Computed values

PbAl2HfO6 [P4/mmm], on the lattice of BaAl2HfO6; LAK; m_e* 0.56 m_0